Simulation summary

crystal & space group & system & method & remark & result \\
\hline
Si6Ge5Sn & P3m1 & - & PBE & - & density of electronic states g(E) within roughly 0.4 eV on either side of the Fermi level 0.079 states/eV per atom \\
LuBi$_2$O$_4$Cl & P4/mmm & S$_{\mathrm{Cl}}$ center, 1 in 4 & SevenNet-0 (machine-learned potential) & - & energy of substitution 2.28 eV \\
antifluorite Li2Te & Fm-3m & (111) surface, 3.7 Å film & HSE06@PBE & - & calculated VBM–CBM gap 3.75 eV \\
KYAl$_8$ & C2/m & - & LDA & - & lattice parameter a 11.97 Å; unit-cell parameter b 4.286 Å; c-axis lattice parameter 8.483 Å; mass per unit volume 2.822 g/cc; avg. NN distance r$_{NN}$ 2.692 Å; conventional unit-cell parameter β 111.5 deg \\
(010) Ta$_2$AsP surface & Imm2 & 6.8 Å film & PBEsol & - & workfunction 4.83 eV \\
rock-salt GeC & Fm-3m & (001) surface, 19.5 Å film & PBEsol & - & workfunction 4.60 eV \\
(100) zirconium silicon telluride surface & P4/nmm & 20.4 Å film & PBEsol & - & surface energy γ 1.57 J/m^2 \\
alpha′-Ag$_3$In & Pm-3m & - & PBE & doubtful & density of electronic states g(E) within roughly 0.4 eV on either side of the Fermi level 0.326 states/eV per atom \\
TiTaC$_2$ & R-3m & F$_{\mathrm{C}}$ center, 1 in 14 & BLYP & - & density of electronic states g(E) within roughly 0.4 eV on either side of the Fermi level 0.296 states/eV per atom \\
(10-10) WMo$_2$ surface & P-3m1 & 15.4 Å film & PBE & doubtful: it includes the strain energy of another functional's geometry & surface energy γ 3.01 J/m^2 \\
HInO2 & Pmn21 & neutral H interstitial, 32-atom cell, from the pure elements & r2SCAN & - & E$_f$ 1.43 eV \\
YTaO4 & I-4m2 & (100) surface, 8.0 Å film & PBE & - & avg. NN distance r$_{NN}$ 1.982 Å; film thickness t from the outermost nuclear positions 6.924 Å; separation of the closest pair of atoms 1.827 Å \\